Calculated properties

* rhombohedral ordered RuGe0.25Si0.75 (R3, rhombohedral), +1.2% biaxial strain in the (11-20) plane: PET-MAD-S 1.6+D3(BJ) (machine-learned potential) volume 13.4 Å³/atom
* orthorhombic ordered In0.5Al0.5N (Pna21, orthorhombic): PBE energy of formation -0.60 eV/atom
* LiNbO3-type FeTiO3, +0.5% biaxial strain in the (0001) plane: PBE strain normal to the (0001) plane -0.429 %
* ScAl3C3 (P-6m2): r2SCAN lowest optical phonon at the zone centre (negative if imaginary) 109.0 cm⁻¹
* tetragonal SnKCsN2 (P-4m2, tetragonal): PET-OMat-S (machine-learned potential) (remark: without LO-TO splitting) top optical phonon 442 cm-1
* GeSe, two-dimensional crystal: HSE06@PBE electron affinity 3.22 eV
* Al2Cu (I4/mmm), at 12 GPa: PBEsol density of states within about 0.2 eV of the Fermi level 0.360 states/eV per atom
* rhombohedral AlNi2PtCu4 (R-3m, rhombohedral), at 3 GPa: vdW-DF-cx density of states within about 0.2 eV of the Fermi level 0.500 states/eV per atom
* Pb2FeCoO6 (Fm-3m): PET-OMat-S (machine-learned potential) volume 11.7 Å³/atom
* monoclinic ordered In0.5Ga1.5O3 (Cm, monoclinic), -1% uniaxial strain along [100]: PBE lattice constant a 12.68 Å, lattice constant b 3.187 Å, lattice constant c 6.027 Å, density 5.875 g/cm³, mean distance to the nearest neighbour 1.910 Å, shortest distance from O to its first shell of neighbours 1.844 Å
* RuCo3PtSi10 (Imm2): LDA calculated band gap 0.00 eV
* orthorhombic GeSi5 (Imm2, orthorhombic), at 2 GPa: PBEsol (remark: without LO-TO splitting) top optical phonon 511 cm-1